DFT results

Compound	Space group	Method	ΔEf [eV atom⁻¹]
Rb3Zn2F9	R-3c, No. 167	r²SCAN	-2.42
C6H8O6	P21, No. 4	r2SCAN+rVV10	-0.63
Tc3Ru	P63/mmc, No. 194	r²SCAN	-0.05
TiZn	Pmma, No. 51	r²SCAN	-0.24
Sc3GaC	Pm-3m, No. 221	r²SCAN	-0.79
Sc5NbCo6	Immm, No. 71	r²SCAN	-0.29
AuZnIn	F-43m, No. 216	r²SCAN	-0.23
Ta3Nb2B6	Cmmm, No. 65	r²SCAN	-0.85
C12H18MnO14S2	P-1, No. 2	r2SCAN+U+rVV10	-0.80
Hf2RuGa2	P4/mbm, No. 127	r²SCAN	-0.62
Ni12ZnSn3	P4/mmm	r²SCAN	-0.12
Sc2PdCu	Fm-3m, No. 225	r²SCAN	-0.58
Sr16Ti8O31	P-1, No. 2	r2SCAN+U	-3.32
In6MoO12	R-3, No. 148	r²SCAN	-1.88
Cs2IrBr4Cl2	I4/mmm	r2SCAN+rVV10	-1.29
CsAgHfBr6	P-31c, No. 163	r2SCAN+rVV10	-1.42
SrPbBr4	C2/m	r2SCAN+rVV10	-1.69
Rb2CoF4	I4/mmm	r2SCAN+U	-2.76
Pd5In2Bi	I4/mmm, No. 139	r²SCAN	-0.40
Rb2KVI6	R-3, No. 148	r2SCAN+U+rVV10	-1.22
MnCrSe4	P2/m	r2SCAN+rVV10	-0.69
NiTi(PO4)2	R3, No. 146	r2SCAN+U	-2.51
K7NaZn2O6	P-1	r²SCAN	-1.41
Cs8Br3Cl4F	C2/m, No. 12	r2SCAN+rVV10	-2.24
Sr3Bi5	Fdd2, No. 43	r2SCAN+rVV10	-0.77
Ca2MgSbN	P4/mmm	r²SCAN	-1.11
Y2PtAuIn4	Amm2, No. 38	r²SCAN	-0.77
C8H18Cd2Cl4N2O6	P21/c, No. 14	r2SCAN+rVV10	-0.68
CuInCl4	I-4	r2SCAN+rVV10	-1.11
Ba3In2Sb4	Pnnm, No. 58	r2SCAN+rVV10	-0.93
La3Ni2Zn7	R-3m, No. 166	r²SCAN	-0.32
Zr4CuZn	P4/mcc	r²SCAN	-0.15